DFT results

1. Sn3CaNaGeAs4 (Pm, no. 6): r2SCAN+rVV10 elongation of the Wulff shape 1, equilibrium morphology flatness 1.25, area-averaged γ of the equilibrium crystal shape (ECS) 0.57 J m⁻², 5 nm particle formation energy -0.331 eV per atom, sphericity of the Wulff shape 0.87
2. Ru3Y2Si3 (P4/nmm, no. 129): r²SCAN elongation of the Wulff shape 1, equilibrium morphology flatness 2.47, Wulff area fraction of the main facet family 55 %, area-averaged γ of the equilibrium crystal shape (ECS) 1.41 J m⁻², 5 nm particle formation energy -0.704 eV per atom, sphericity of the Wulff shape 0.79
3. Sc4ZnN3 (P63/mmc, no. 194): r²SCAN (remark: with most of the surface rearranged) elongation of the Wulff shape 1.18, equilibrium morphology flatness 1, Wulff area fraction of the main facet family 63 %, area-averaged γ of the equilibrium crystal shape (ECS) 1.40 J m⁻², 5 nm particle formation energy -1.508 eV per atom
4. PbCs3Cl7 (P4/mbm, no. 127): r2SCAN+rVV10 elongation of the Wulff shape 1.7, equilibrium morphology flatness 1, Wulff area fraction of the main facet family 49 %, area-averaged γ of the equilibrium crystal shape (ECS) 0.18 J m⁻², 5 nm particle formation energy -1.712 eV per atom, sphericity of the Wulff shape 0.90
5. Bi2Se3O10 (C2/c, no. 15): r²SCAN elongation of the Wulff shape 1.69, equilibrium morphology flatness 1.11, Wulff area fraction of the main facet family 33 %, area-averaged γ of the equilibrium crystal shape (ECS) 0.32 J m⁻², 5 nm particle formation energy -0.971 eV per atom, sphericity of the Wulff shape 0.88
6. ε-SnAg3: r2SCAN+rVV10 elongation of the Wulff shape 1.05, equilibrium morphology flatness 1.01, Wulff area fraction of the main facet family 24 %, area-averaged γ of the equilibrium crystal shape (ECS) 0.99 J m⁻², 5 nm particle formation energy 0.144 eV per atom, sphericity of the Wulff shape 0.94
7. SnZnCuAgTe4 (I-4, no. 82): r2SCAN+rVV10 elongation of the Wulff shape 1.08, equilibrium morphology flatness 1, Wulff area fraction of the main facet family 32 %, area-averaged γ of the equilibrium crystal shape (ECS) 0.47 J m⁻², 5 nm particle formation energy -0.123 eV per atom, sphericity of the Wulff shape 0.96
8. In3RhMgTb (Pmma, no. 51): r2SCAN+rVV10 elongation of the Wulff shape 1.04, equilibrium morphology flatness 1.02, Wulff area fraction of the main facet family 43 %, area-averaged γ of the equilibrium crystal shape (ECS) 1.28 J m⁻², 5 nm particle formation energy -0.385 eV per atom, sphericity of the Wulff shape 0.95
9. ordered In1.75Ga0.25O3 (C2/c, no. 15): r²SCAN elongation of the Wulff shape 1.02, equilibrium morphology flatness 1.02, Wulff area fraction of the main facet family 52 %, area-averaged γ of the equilibrium crystal shape (ECS) 0.99 J m⁻², 5 nm particle formation energy -1.751 eV per atom, sphericity of the Wulff shape 0.85
10. Hf19C12Te5 (P3m1): r²SCAN elongation of the Wulff shape 1, equilibrium morphology flatness 2.85, Wulff area fraction of the main facet family 61 %, area-averaged γ of the equilibrium crystal shape (ECS) 1.08 J m⁻², 5 nm particle formation energy -0.746 eV per atom, sphericity of the Wulff shape 0.72
11. Sc2S3 (Fddd): r²SCAN elongation of the Wulff shape 1.06, equilibrium morphology flatness 1.12, Wulff area fraction of the main facet family 51 %, area-averaged γ of the equilibrium crystal shape (ECS) 0.57 J m⁻², 5 nm particle formation energy -2.089 eV per atom, sphericity of the Wulff shape 0.83
12. Sn8In3Rh9K3 (R-3m, no. 166): r2SCAN+rVV10 elongation of the Wulff shape 1, Wulff area fraction of the main facet family 73 %
13. Sn10HgAs30 (R-3m, no. 166): r2SCAN+rVV10 elongation of the Wulff shape 1, equilibrium morphology flatness 3.51, Wulff area fraction of the main facet family 60 %, area-averaged γ of the equilibrium crystal shape (ECS) 0.31 J m⁻², 5 nm particle formation energy 0.068 eV per atom, sphericity of the Wulff shape 0.69
14. CmZnPO (R-3m): r²SCAN elongation of the Wulff shape 1, equilibrium morphology flatness 1.29, Wulff area fraction of the main facet family 70 %, area-averaged γ of the equilibrium crystal shape (ECS) 0.65 J m⁻², 5 nm particle formation energy -1.864 eV per atom, sphericity of the Wulff shape 0.84
15. ZnCu6O8 (Fm-3m, no. 225): r²SCAN elongation of the Wulff shape 1, equilibrium morphology flatness 1, area-averaged γ of the equilibrium crystal shape (ECS) 0.75 J m⁻², 5 nm particle formation energy -0.719 eV per atom
16. Cs4In3AlSi2P8 (C2): r2SCAN+rVV10 elongation of the Wulff shape 1.03
17. NaMg6AlGe3O14HF (P-1, no. 2): r²SCAN elongation of the Wulff shape 1.04, equilibrium morphology flatness 4.34, Wulff area fraction of the main facet family 68 %, area-averaged γ of the equilibrium crystal shape (ECS) 0.67 J m⁻², 5 nm particle formation energy -2.472 eV per atom
18. Y2LiKGe2S6 (P21/m, no. 11): r2SCAN+rVV10 elongation of the Wulff shape 1.59, equilibrium morphology flatness 1.56, Wulff area fraction of the main facet family 45 %, area-averaged γ of the equilibrium crystal shape (ECS) 0.34 J m⁻², 5 nm particle formation energy -1.424 eV per atom, sphericity of the Wulff shape 0.81
19. ordered Zr0.5Ti0.5N (P4/mmm, no. 123): r²SCAN elongation of the Wulff shape 1.08, equilibrium morphology flatness 1, area-averaged γ of the equilibrium crystal shape (ECS) 1.49 J m⁻², 5 nm particle formation energy -1.709 eV per atom, sphericity of the Wulff shape 0.81
20. Os4ThNa2Si2P2 (P4/nmm, no. 129): r²SCAN elongation of the Wulff shape 1, equilibrium morphology flatness 4.75, Wulff area fraction of the main facet family 71 %, area-averaged γ of the equilibrium crystal shape (ECS) 0.72 J m⁻², 5 nm particle formation energy -0.448 eV per atom, sphericity of the Wulff shape 0.63
21. PbIn2Ti3Hf4B6N2 (P3m1, no. 156): r²SCAN elongation of the Wulff shape 1, equilibrium morphology flatness 5.56, Wulff area fraction of the main facet family 73 %, area-averaged γ of the equilibrium crystal shape (ECS) 0.82 J m⁻², 5 nm particle formation energy -0.873 eV per atom, sphericity of the Wulff shape 0.59
22. Bi4Re16Ta14Hf4Li (Cm, no. 8): r²SCAN (remark: with most of the surface rearranged) elongation of the Wulff shape 1, equilibrium morphology flatness 9.83, Wulff area fraction of the main facet family 83 %, area-averaged γ of the equilibrium crystal shape (ECS) 0.60 J m⁻², sphericity of the Wulff shape 0.44
23. ordered ScSe0.2S0.8 (R-3m, no. 166): r2SCAN+rVV10 elongation of the Wulff shape 1, equilibrium morphology flatness 1.01, Wulff area fraction of the main facet family 95 %, area-averaged γ of the equilibrium crystal shape (ECS) 0.78 J m⁻², 5 nm particle formation energy -1.958 eV per atom, sphericity of the Wulff shape 0.81
24. Hf3GeN (Cmcm): r²SCAN elongation of the Wulff shape 1.23, equilibrium morphology flatness 1.03, Wulff area fraction of the main facet family 53 %, area-averaged γ of the equilibrium crystal shape (ECS) 1.90 J m⁻², 5 nm particle formation energy -0.963 eV per atom, sphericity of the Wulff shape 0.91